DFT results

compound  symmetry  system  theory  DMFT plasma frequency from the optical conductivity below 0.5 eV [eV]
Fe$_{5}$Ni$_{7}$  P4/mmm, No. 123  double counting: fixed, bands: r2scan, kelvin: 600, wavelength: 5000  r²SCAN+DMFT at 600 K with a fixed double counting, paramagnetic, from the conductivity under 0.5 eV  5.22